Calculations on KLa₅Te₈ (I4̄) with HSE06 yield a heat of formation of -1.8 eV atom⁻¹.

With Boltzmann equation in r2SCAN, with Mg's mass set to 200.6, we obtain for MgHgSi₂P₄ (I4̄) (temperature: 300, mass of: Mg, mass: 200.6) a relative coherence contribution to the lattice thermal conductivity at 300 K (BTE, r2SCAN, one element's mass changed) of 1.19 %, a four-phonon scattering fraction for heat-carrying modes at 300 K from the Boltzmann transport equation with r2SCAN and an altered atomic mass for one element of 19.0 %, a mean free path Λ_50 at which the normalized cumulative κ_lat reaches 0.5 (r²SCAN BTE, one element's mass modified, T = 300 K) of 213.5 nm, a lattice thermal conductivity along the a axis at 300 K from the Boltzmann transport equation in r2SCAN with the atomic mass of one element changed of 5.93 W/m·K, a r2SCAN lattice thermal conductivity κ_lat in the b direction at 300 K from the Boltzmann transport equation with one element's mass altered of 5.93 W/m·K and a κ_L along c at 300 K (r2SCAN BTE, mass of one atomic species changed) of 5.64 W/m·K.